Computed values

gas-phase dissociative ionization e⁻ + Mn(iPr-amd)2 → Mn(iPr-amd) + iPr-amd⁺ (rearranged) + 2 e⁻, iPr-amd: N,N'-diisopropylacetamidinato | r2SCAN-D4//ωB97X-D3(BJ) (remark: not checked against measurements) | thermochemical threshold energy at 0 K 9.56 eV
dissociative electron attachment to gas-phase TaCl₄(NiPr₂) producing TaCl₄⁻ and NiPr₂ | PBE0-D3(BJ)//ωB97X-D3(BJ) (remark: not checked against measurements; a ground state's spin is unsure) | thermochemical threshold energy at 0 K 1.43 eV
the gas-phase dissociative ionization e⁻ + MoCl5(SH) → MoCl5 + SH⁺ + 2 e⁻ | CCSD(T)//ωB97X-D3(BJ) (remark: not checked against measurements; some of this molecule's thresholds have a large triples correction) | thermochemical threshold energy at 0 K 11.19 eV
gas-phase dissociative electron attachment e⁻ + AsCl2(OiPr) → AsCl2⁻ + OiPr | ωB97M-V//ωB97X-D3(BJ) (remark: not checked against measurements; a ground state's spin is unsure) | thermochemical threshold energy at 0 K 1.47 eV
the gas-phase dissociative ionization e⁻ + PdF(acac) → Pd(acac)⁺ + F + 2 e⁻, acac: acetylacetonato | ωB97M-V//ωB97X-D3(BJ) (remark: not checked against measurements) | thermochemical threshold energy at 0 K 11.08 eV
dissociative electron attachment to gas-phase Nb(SiH₃)F₄ producing NbF₄⁻ and SiH₃ | CCSD(T)//ωB97X-D3(BJ) (remark: not checked against measurements) | thermochemical threshold energy at 0 K 0.09 eV
gas-phase dissociative electron attachment e⁻ + Cu(nacnac)(C2H4) → Cu(C2H4)⁻ (as loosely held pieces) + nacnac, nacnac: N,N'-dimethyl-2,4-pentanediiminato | B2GP-PLYP-D3(BJ)//ωB97X-D3(BJ) (remark: not checked against measurements; spin-contaminated) | thermochemical threshold energy at 0 K 4.16 eV
Cl⁺ fragment ion production via e⁻ + AsCl₂(NiPr₂) → AsCl(NiPr₂) + Cl⁺ + 2e⁻ in the gas phase | r2SCAN-D4//ωB97X-D3(BJ) (remark: not checked against measurements) | thermochemical threshold energy at 0 K 16.34 eV
dissociation of an isolated TiCl₄(AsH₃) molecule into TiCl₃(AsH₃) and Cl⁻ upon capture of a free electron | CCSD(T)//ωB97X-D3(BJ) (remark: not checked against measurements; some of this molecule's thresholds have a large triples correction) | thermochemical threshold energy at 0 K -0.09 eV
gas-phase dissociative ionization e⁻ + Ti(NCO)(NMe2)3 → Ti(NCO)(NMe2)2 + NMe2⁺ (rearranged) + 2 e⁻ | r2SCAN-D4//ωB97X-D3(BJ) (remark: not checked against measurements) | thermochemical threshold energy at 0 K 9.37 eV
gas-phase dissociative electron attachment e⁻ + Cu(OH)(iPr-amd) → Cu(iPr-amd) + OH⁻, iPr-amd: N,N'-diisopropylacetamidinato | ωB97M-V//ωB97X-D3(BJ) (remark: not checked against measurements) | thermochemical threshold energy at 0 K 1.46 eV
gas-phase dissociative electron attachment e⁻ + Rh(acac) → Rh + acac⁻, acac: acetylacetonato | CCSD(T)//ωB97X-D3(BJ) (remark: not checked against measurements; a ground state's spin is unsure; an atom's spin-orbit lowering may be too small) | thermochemical threshold energy at 0 K 0.60 eV
gas-phase dissociative ionization e⁻ + NbCl5(SMe2) → NbCl5 + Me2S⁺ + 2 e⁻ | PBE0-D3(BJ)//ωB97X-D3(BJ) (remark: not checked against measurements) | thermochemical threshold energy at 0 K 9.33 eV
reaction ZrF₄(NH₃)(g) + e⁻ → ZrF₄(g) + NH₃⁺(g) + 2e⁻ | CCSD(T)//ωB97X-D3(BJ) (remark: not checked against measurements) | thermochemical threshold energy at 0 K 11.11 eV
gas-phase dissociative ionization e⁻ + LaPhCl2 → LaPhCl⁺ + Cl + 2 e⁻ | B2GP-PLYP-D3(BJ)//ωB97X-D3(BJ) (remark: not checked against measurements) | thermochemical threshold energy at 0 K 10.62 eV
the gas-phase dissociative ionization e⁻ + WF2Cl4 → WFCl4 + F⁺ + 2 e⁻ | CCSD(T)//ωB97X-D3(BJ) (remark: not checked against measurements; some of this molecule's thresholds have a large triples correction) | thermochemical threshold energy at 0 K 21.22 eV